Computed values

HSE06-D3(BJ)//r2SCAN+rVV10 gives the reaction O-Si(SiCl3)Cl2* + NH3 → O-SiCl2(NH2)* + SiHCl3 (co-reactant's ligand exchange; following O-H* + Si2Cl6 → O-Si(SiCl3)Cl2* + HCl; the grafted Si is bonded to one O of the surface; SiCl3 = trichlorosilyl) on α-cristobalite SiO2(101) with a single-silanol density of 4.9 nm⁻² (A_cell = 1.63 nm²) (remark: r2SCAN+rVV10 missed its lab check on barriers) a forward barrier from the adsorbed state of 1.09 eV, a transition-state energy relative to the separated reactants of 0.44 eV and a transition-state energy relative to the adsorbed products of 1.39 eV.